Formula  Symmetry  Case  Theory  Remark  Mean outward relaxation of the nearest neighbours around the defect [Å]  Largest displacement of a host atom [Å]
Cd2HgZn3S6  P3m1  neutral Cd vacancy (site 1 of 2), 36-atom cell  r²SCAN  -  -0.169  0.229
Ti2Ni-type RhHf2  -  Hf(Rh) (q = 0) center, supercell of 24 atoms  r²SCAN  -  0.082  0.237
orthorhombic V4C3 (vanadium carbide)  Cmmm, orthorhombic  v(V) (q = 0) center (5-fold site), supercell of 28 atoms  r²SCAN  -  0.002  0.098
trigonal TaGe2 (tantalum digermanide)  P3212, trigonal  V(Ge) (q = 0) center, supercell of 27 atoms  r²SCAN  -  -0.049  0.234
orthorhombic ZrBr2Cl  Amm2, orthorhombic  V(Cl) (q = 0) center, supercell of 32 atoms  r2SCAN+D3(BJ)  -  0.204  0.218
orthorhombic ordered GaP0.125As0.875  Fmm2, orthorhombic  As(Ga) (q = 0) center (site 2 of 4), supercell of 32 atoms  r²SCAN  -  0.141  0.188
trigonal B3N2As  P3m1, trigonal  B(As) (q = 0) center (site 2 of 2), supercell of 48 atoms  r²SCAN  -  -0.225  0.236
Ca6S5  C2/m  neutral S vacancy (site 3 of 3), 33-atom cell  r²SCAN  -  -0.012  0.015
rhombohedral In2AlN3 (indium aluminum nitride)  R3, rhombohedral  V(Al) (q = 0) center (site 2 of 2), supercell of 24 atoms  r²SCAN  -  0.588  1.005
rhombohedral ordered Sn0.0625Ge0.5625Si0.375  R3m, rhombohedral  V(Si) (q = 0) center (site 1 of 6), supercell of 48 atoms  r²SCAN  -  -0.239  0.369
tetragonal Al2CuPt2MnTi2  P-4m2, tetragonal  V(Pt) (q = 0) center (site 2 of 2), supercell of 32 atoms  r²SCAN  -  -0.111  0.176
Mg2Au4AgAl  R-3m  neutral Mg-on-Al antisite, 32-atom cell  r²SCAN  -  0.065  0.096
tetragonal Ta-Nb-Mo compound TaNb14Mo  P4/mmm, tetragonal  V(Nb) (q = 0) center (site 1 of 5), supercell of 32 atoms  r²SCAN  -  -0.142  0.143
hexagonal AuMn4SiC2  P-6m2, hexagonal  Si(Au) (q = 0) center, supercell of 32 atoms  r²SCAN  -  -0.019  0.049
trigonal Sn3TiS2Se6  P3m1, trigonal  Se(S) (q = 0) center (site 2 of 2), supercell of 36 atoms  r2SCAN+D3(BJ)  -  0.040  0.044
monoclinic Y-Ag-Al compound YAg4Al8  C2/m, monoclinic  V(Al) (q = 0) center (14-fold site), supercell of 26 atoms  r²SCAN  -  -0.039  0.107
monoclinic Ag-Zn-Bi compound AgZnBi  C2/m, monoclinic  Bi(Ag) (q = 0) center, supercell of 24 atoms  GGA-PBEsol  -  0.134  0.216
tetragonal Pt-Zn-In compound Pt9Zn2In  P4/mmm, tetragonal  V(Pt) (q = 0) center (site 2 of 4), supercell of 24 atoms  r²SCAN  -  -0.040  0.094
InGa2P3  P2  neutral Ga vacancy (site 2 of 3), 24-atom cell  r²SCAN  -  -0.094  0.228
tetragonal Ca-Mg-Ni compound Ca2MgNi2  P4/mbm, tetragonal  V(Mg) (q = 0) center, supercell of 30 atoms  r²SCAN  -  0.277  0.290
Lu5Rh3  P63/mcm  neutral Lu vacancy (8-fold site), 32-atom cell  r²SCAN  -  0.037  0.259
tetragonal Ag2CuAlSe4 (silver copper aluminum selenide)  I-4, tetragonal  Se(Ag) (q = 0) center (site 1 of 2), supercell of 32 atoms  r²SCAN  -  0.048  0.080
monoclinic Ge3Si8C  Cm, monoclinic  V(Ge) (q = 0) center (next to 2 Ge and 2 Si), supercell of 36 atoms  r²SCAN  -  -0.245  0.372
orthorhombic Hf-Ti-Al compound Hf2Ti2Al3  Cmmm, orthorhombic  V(Hf) (q = 0) center, supercell of 28 atoms  r²SCAN  -  0.020  0.142
tetragonal Hf2CuAs4 (hafnium copper arsenide)  P-4m2, tetragonal  V(Cu) (q = 0) center, supercell of 28 atoms  r²SCAN  -  -0.068  0.078
monoclinic Hf2RuSi2 (hafnium ruthenium silicide)  C2/m, monoclinic  V(Hf) (q = 0) center (15-fold site), supercell of 30 atoms  r²SCAN  -  -0.006  0.184
β-nickel oxalate  -  V(Ni) (q = 0) center, supercell of 28 atoms  r²SCAN  not the ground state  0.131  0.200
monoclinic LaKSiSe4  P21, monoclinic  V(K) (q = 0) center, supercell of 28 atoms  r²SCAN  -  0.008  0.136
trigonal InAl2As3 (indium aluminum arsenide)  P3m1, trigonal  V(As) (q = 0) center (site 3 of 6), supercell of 36 atoms  r²SCAN  -  -0.217  0.453
rhombohedral K3Cu3As2 (potassium copper arsenide)  R-3m, rhombohedral  V(K) (q = 0) center (18-fold site), supercell of 32 atoms  r²SCAN  -  0.008  0.229
rhombohedral CsCrTe2 (cesium chromium telluride)  R3m, rhombohedral  V(Cs) (q = 0) center, supercell of 28 atoms  r²SCAN  -  -0.068  0.165
trigonal ordered TiMoS0.5Se3.5  P3m1, trigonal  V(Ti) (q = 0) center (site 1 of 2), supercell of 36 atoms  r2SCAN+D3(BJ)  -  0.455  1.151